Ti8Ir3Ag (space group P4/mmm) | r2SCAN | ΔH_f: -0.60 eV per atom
titanium silicide TiSi (space group Cmmm) | LDA | ΔH_f: -0.63 eV per atom; vs experimental value: TiSi (Pnma): formation enthalpy -39.2 kcal/mol (298 K)
ThSi2-type Si2Y | LAK (remark: doubtful: it includes the strain energy of another functional's geometry) | ΔH_f: -0.46 eV per atom
Ba2Mg2OSb2 (space group I4/mmm) | revTPSS (remark: doubtful: it includes the strain energy of another functional's geometry) | ΔH_f: -1.38 eV per atom